Calculated properties

the NH₂⁺ + GeH(NH₂)₂ + 2e⁻ fragmentation channel of gas-phase GeH(NH₂)₃ under electron impact was studied in PBE0-D3(BJ)//ωB97X-D3(BJ) (remark: not checked against measurements), where its minimum energy thermochemically required for the reaction at 0 K equals 14.66 eV.

the surface reaction Br₂* → 2 Br* over the Al-terminated (110) plane of Al₃Ti was studied in harmonic transition-state theory on rev-vdW-DF2 (remark: this method missed its lab check on barriers; no saddle, as the path falls straight to the products; a reactant or product has no intact minimum), where its common logarithm of the rate constant of the back reaction in s⁻¹ per site, at 300 °C and unit coverages equals -6.7.

A Hf atom occupying a W lattice site in WO₃ (tungsten oxide) [P2₁/c, no. 14] was studied in r2SCAN (remark: this charge state isn't settled), where its Q_Bader(Hf), q = +2 equals 2.72 e, its Q_Bader(Hf), q = +1 equals 2.73 e and its Q_Bader(Hf), q = -2 equals 2.75 e.

one H-for-Si substitution 2.5 Å deep in tetragonal WSi₂(112) with Si termination (H sits at the side of the vacancy, whose formation is included) was studied in RPBE on rescaled rev-vdW-DF2 geometries (remark: the same calculation in rev-vdW-DF2 missed its lab check on pure metals), where its substitution energy (H taken from gaseous ½ H2, Si returned to solid Si) equals 1.77 eV and its ΔE_seg (this site minus the equivalent site at 4.4 Å depth) equals -0.50 eV.

An In atom (bonded to 6 O; 2.68 Å from the defect) at interstitial H (charge +1; as a hydroxyl; nearest metals Zn at 2.4 Å, In at 2.5 Å, In at 2.7 Å, Ga at 3.0 Å and In at 3.0 Å) in amorphous In-Ga-Zn-O (In:Ga:Zn = 3:1:2) was studied in LAK on r2SCAN geometries (remark: such values missed their lab check, which had only other elements; a learned potential made the glass), where its ¹¹⁵In quadrupole coupling C_Q (eQV_zz/h) equals 209 MHz.

the gas-phase electron-impact dissociative ionization PtI + e⁻ → I⁺ + Pt + 2e⁻ was studied in PBE0-D3(BJ)//ωB97X-D3(BJ) (remark: not checked against measurements; includes a large, rough spin-orbit shift; a ground state's spin is unsure), where its minimum energy thermochemically required for the reaction at 0 K equals 12.95 eV.

the gas-phase reaction TiCp(OEt)3 → TiCp(OEt)2 + OEt was studied in a collision-limit estimate on CCSD(T)//PBE0-D3(BJ) (remark: not checked against measurements), where its log10 of an upper bound on the high-pressure rate constant in s⁻¹ at 200 °C equals -19.7, its log10 of an upper bound on the high-pressure rate constant in s⁻¹ at 300 °C equals -12.6 and its log10 of an upper bound on the high-pressure rate constant in s⁻¹ at 400 °C equals -7.7.

Within LAK on r2SCAN geometries, an O atom (bonded to 2 Ga and 1 Zn at 1.83 to 1.95 Å) in amorphous Ga-Zn mixed oxide with a molar Ga-to-Zn ratio of 2:1 (defect-free, quenched sample 2) (remark: such values missed their lab check; a learned potential made the glass) is found to have a C_Q(¹⁷O) of 4.41 MHz.